First-principles data

r2SCAN+rVV10 run on amorphous SiO2, reaction Si-O + H2O → Si-OH + H-O of one molecule with one Si-O bond, mean over 3 typical bonds (remark: barely checked against measurements; a learned potential made the glass; probably about 0.2 eV too low, to judge by coupled cluster on molecules) finished: ΔE‡ (relative to the separated gas molecule and glass) = 1.22 eV, barrier height from the molecule's lowest-energy configuration adjacent to the bond = 1.69 eV
r2SCAN+rVV10 run on non-crystalline Si3N4 with 4.3 surface NH2 and 4.3 surface NH per square nanometer, reaction MoF6 → MoF5* + F* at a full inhibitor layer of acetic acid (bound by AcOH + NH2* → C2H3O2* + NH3; 4.3 per nm²), in-plane cell area 1.16 nm² (remark: not checked against measurements; from a constrained structure, not a true saddle; its edge-sharing tetrahedra may be unusually reactive; one patch of a glass that a learned potential made; the slab has a lower form) finished: transition-state energy referenced to the reactants at infinite separation = -0.28 eV, activation energy from the adsorbed state = 0.31 eV, ΔE_TS, inhibited minus uninhibited surface, each at its best site = 0.36 eV
rev-vdW-DF2//r2SCAN+rVV10 run on bare Ru(0001) surface, reaction Ru(tmm)(CO)3 → C7H5O3Ru* + H* (by C-H scission; Ru(tmm)(CO)3 = tricarbonyl(trimethylenemethane)ruthenium) at a full inhibitor layer of pivalic acid (bound by tBuCOOH → C5H9O2* + ½ H2; 3.8 per nm²), in-plane cell area 1.57 nm² (remark: not checked against measurements; the inhibitors move aside, over an unknown barrier; the top may be a constrained point on the way into the layer) finished: transition-state energy referenced to the reactants at infinite separation = 1.40 eV, ΔE_TS, inhibited minus uninhibited surface, each at its best site = 4.43 eV